We ran r²SCAN+U on Ca2 Cr3 O8 in P-1 (for T = 300 K) and found that its phononic part of the thermal conductivity is 10 W/(m K), its kL (no isotope scattering) is 10 W/(m K), its κ_lat (grain size 100 nm) is 6.3 W/(m K), its phonon thermal diffusivity is 3.8 mm²/s, its CV is 2.63 MJ/(m³ K) and its anharmonic linewidth/frequency (heat-capacity-weighted, %) is 1.6.
When MnAs2O6 in P-31m (at 300 K) is calculated with r²SCAN+U, the phononic part of the thermal conductivity for heat flow along the crystallographic a axis is 18 W/(m K), the b-axis lattice thermal conductivity is 18 W/(m K) and the lattice thermal conductivity along the c axis is 6.7 W/(m K).
When Se9 V2 in C2/c (for T = 300 K) is calculated with r²SCAN+rVV10, the phononic part of the thermal conductivity for heat flow along the crystallographic a axis is 2.1 W/(m K), the b-axis lattice thermal conductivity is 0.42 W/(m K) and the lattice thermal conductivity along the c axis is 1.6 W/(m K).
We ran r²SCAN+rVV10 on In1 S3 Si1 in P-31m (for T = 600 K) and found that its phononic part of the thermal conductivity for heat flow along the crystallographic a axis is 3.3 W/(m K), its b-axis lattice thermal conductivity is 3.3 W/(m K) and its lattice thermal conductivity along the c axis is 1.1 W/(m K).
When B2 K2 Se7 in C2/c (for T = 300 K) is calculated with r²SCAN+rVV10, the phononic part of the thermal conductivity for heat flow along the crystallographic a axis is 0.92 W/(m K), the b-axis lattice thermal conductivity is 0.60 W/(m K) and the lattice thermal conductivity along the c axis is 0.80 W/(m K).
When thiospinel CoRh2S4 in Fd-3m (at 300 K) is calculated with r2SCAN, the phononic part of the thermal conductivity is 30 W/(m K), the kL (no isotope scattering) is 30 W/(m K), the κ_lat (grain size 100 nm) is 11 W/(m K), the phonon thermal diffusivity is 14 mm²/s, the CV is 2.15 MJ/(m³ K) and the anharmonic linewidth/frequency (heat-capacity-weighted, %) is 0.56.
We ran r2SCAN on S1 Ta2 in Pbcm (for T = 600 K) (remark: metallic, and in good metals electrons carry most of the heat; the lattice part leaves out scattering by electrons, so may be too high) and found that its phononic part of the thermal conductivity is 3.9 W/(m K), its kL (no isotope scattering) is 3.9 W/(m K), its κ_lat (grain size 100 nm) is 2.9 W/(m K), its phonon thermal diffusivity is 1.7 mm²/s, its CV is 2.30 MJ/(m³ K) and its anharmonic linewidth/frequency (heat-capacity-weighted, %) is 1.2.
We ran r2SCAN on Gd2 O9 W2 in P2₁/c (for T = 600 K) and found that its phononic part of the thermal conductivity is 1.7 W/(m K), its kL (no isotope scattering) is 1.8 W/(m K), its κ_lat (grain size 100 nm) is 1.6 W/(m K), its phonon thermal diffusivity is 0.57 mm²/s, its CV is 3.07 MJ/(m³ K) and its anharmonic linewidth/frequency (heat-capacity-weighted, %) is 5.4.
We ran r2SCAN on Ba3ZnB5O10(PO4) in Pmn21 (at 600 K) and found that its phononic part of the thermal conductivity for heat flow along the crystallographic a axis is 1.3 W/(m K), its b-axis lattice thermal conductivity is 0.87 W/(m K) and its lattice thermal conductivity along the c axis is 1.1 W/(m K).
We ran r²SCAN+U on La1 Ni1 O4 in P-1 (for T = 600 K) and found that its phononic part of the thermal conductivity is 3.6 W/(m K), its kL (no isotope scattering) is 3.6 W/(m K), its κ_lat (grain size 100 nm) is 2.9 W/(m K), its phonon thermal diffusivity is 1.2 mm²/s, its CV is 2.98 MJ/(m³ K) and its anharmonic linewidth/frequency (heat-capacity-weighted, %) is 5.7.
We ran r2SCAN on Ba3YPtRuO9 in C2/m (at 300 K) and found that its phononic part of the thermal conductivity for heat flow along the crystallographic a axis is 2.1 W/(m K), its b-axis lattice thermal conductivity is 2.0 W/(m K) and its lattice thermal conductivity along the c axis is 1.6 W/(m K).
We ran r2SCAN on monoclinic strontium aluminosilicate in C2/c (for T = 300 K) and found that its phononic part of the thermal conductivity is 1.6 W/(m K), its kL (no isotope scattering) is 1.6 W/(m K), its κ_lat (grain size 100 nm) is 1.5 W/(m K), its phonon thermal diffusivity is 0.81 mm²/s, its CV is 1.98 MJ/(m³ K) and its anharmonic linewidth/frequency (heat-capacity-weighted, %) is 3.5.
We ran r2SCAN on inverse spinel nickel indium sulfide in Imma (for T = 600 K) and found that its phononic part of the thermal conductivity is 3.4 W/(m K), its kL (no isotope scattering) is 3.4 W/(m K), its κ_lat (grain size 100 nm) is 2.0 W/(m K), its phonon thermal diffusivity is 1.8 mm²/s, its CV is 1.93 MJ/(m³ K) and its anharmonic linewidth/frequency (heat-capacity-weighted, %) is 3.9.
When O4 S1 Si1 Y2 in Pbcm (for T = 600 K) is calculated with r2SCAN, the phononic part of the thermal conductivity for heat flow along the crystallographic a axis is 1.8 W/(m K), the b-axis lattice thermal conductivity is 2.9 W/(m K) and the lattice thermal conductivity along the c axis is 1.9 W/(m K).
We ran r2SCAN on C1 F1 N2 Y1 in P2₁/m (for T = 300 K) and found that its phononic part of the thermal conductivity for heat flow along the crystallographic a axis is 6.6 W/(m K), its b-axis lattice thermal conductivity is 7.4 W/(m K) and its lattice thermal conductivity along the c axis is 5.5 W/(m K).
We ran r2SCAN on stannic oxide in Pbcn (for T = 300 K) and found that its phononic part of the thermal conductivity is 20 W/(m K), its kL (no isotope scattering) is 21 W/(m K), its κ_lat (grain size 100 nm) is 9.9 W/(m K), its phonon thermal diffusivity is 7.8 mm²/s, its CV is 2.55 MJ/(m³ K) and its anharmonic linewidth/frequency (heat-capacity-weighted, %) is 0.71. In the lab, SnO2 (P42/mnm) shows a thermal conductivity of 30.2 W/(m K) (ceramic, 310.5 K, 98 wt% SnO2, bulk density 6.56 g/cm3).